We ran DFT-PBE on Lu2InN3 [Immm, No. 71] and found that its lowest optical phonon frequency at Γ (imaginary shown as negative) is 95.85 cm-1.
We ran DFT-PBEsol on BaY2MnO5 [Immm, No. 71] (uniaxially strained by -1.6% along [100]) and found that its longest Y bond length in the first coordination shell is 2.397 angstrom.
Experimentally, SnO2 (P42/mnm) has a highest zone-centre phonon of 782 cm⁻¹ (rutile, single crystal, B2g, Raman active). We ran DFT-PBE on rutile SnO2 [P42/mnm] (remark: without LO-TO splitting) and found that its highest Γ-point phonon frequency is 696 cm-1.
We ran DFT-PBE on MgPbSe2 [R3m, No. 160] and found that its average volume per atom is 33 Å^3/atom.
We ran DFT-PBEsol on SrCaGaNbO6 [I-4] and found that its E_form is -2.8 eV per atom.
We ran PBE+U on RbNi2F5 [Imma, No. 74] and found that its maximum local spin moment is 1.850 μB.
Measurements on unstrained RhBi (B8_1, P63/mmc) find a band gap of 0 eV (a metal, no gap). We ran LDA (VWN) on RhBi [P63/mmc] (on the lattice of PtBi) and found that its calculated band gap is 0.0 eV.
When Hf5SnN6 [C2/m, No. 12] is calculated with DFT-PBEsol, the average of the 6 shortest interatomic distances from the Hf site is 2.270 angstrom.